Calculated properties

Within ωB97X-D3(BJ), the encounter complex for gas-phase conversion of Ti(CH$_3$)Cl$_3$ and AlH(CH$_3$)$_2$ into TiHCl$_3$ and Al(CH$_3$)$_3$ by ligand exchange (singlet spin state) is found to have a Ti-C distance (bond that the reaction breaks) of 2.05 Å, a Ti-C Mayer bond order (bond that the reaction breaks) of 1.18, a Al-H distance (bond that the reaction breaks) of 1.72 Å, a Al-H Mayer bond order (bond that the reaction breaks) of 0.38, a Ti-H distance (bond that the reaction forms) of 1.77 Å and a Ti-H Mayer bond order (bond that the reaction forms) of 0.56.